Ni2Cu3, thin (001)-oriented layer, approximately 13 Å thick, {110} in cubic notation
functional: DFT-PBE
density of states N(E) averaged over approximately E_F ± 0.2 eV: 1.061 states/eV per atom
spin polarization near E_F: -20.36 %
largest local spin magnetic moment μ_spin: 0.414 μ_B

rhombohedral In2GaAl2P5 (R3m, no. 160)
functional: revPBE+D3(BJ)
directional harmonic mean hole mass ⟨1/m_h*⟩⁻¹: 0.242 mₑ

α-Ga2O3, (0001)-oriented surface, 11.2 Å thick film
functional: HSE06@PBE
VBM depth below vacuum: 8.2 eV

TlBiSe2 (R-3m), (11-20) surface, 4.3 Å film
functional: DFT-PBE
surface formation energy: 0.2 J m-2

Mg2Zn2TeSe3 (R3m)
functional: DFT-PBEsol
density: 4.388 g/cm^3
⟨d_NN⟩: 2.518 Å
cell parameter a: 4.157 Å
lattice parameter c: 41.27 Å
mean Se–neighbor distance (4 nearest neighbors): 2.525 Å
mean Te–neighbor distance (4 nearest neighbors): 2.670 Å

Sr2CaReS6 (I4/m)
functional: DFT-PBE
remark: doubtful: the average over energy may be far from the value at the Fermi level itself, and can even change the other way
density of states N(E) averaged over approximately E_F ± 0.4 eV: 0.534 states/eV per atom

InGaAsSb (R3m)
functional: PET-OMat-S (machine-learned potential)
cell volume per atom: 30 Å³ per atom

rock-salt TiN (Fm-3m), (001) surface, 8.4 Å film
functional: DFT-PBEsol
electron work function: 2.8 eV
measured: TiN (Fm-3m): work function = 3.75 eV